Simulation summary

Zr(NMe2)4 adsorbed on bare bixbyite In2O3(111), coverage 0.56 per nm², intact
functional: r2SCAN+rVV10
net Bader charge of the adsorbate: 0.20 e
vacuum level shift ΔE_vac due to adsorption: -0.72 eV